Computed values

Compound & Space group & Case & Method & Minimum H-Cu distance [Å] \\
\hline
Cu & Fm-3m & Mo-H pair (Mo on Cu's site and interstitial H), 108-site supercell, 4.04 Å apart, sharing 1 host neighbour, H beside 6 Cu & r2SCAN & 1.81 \\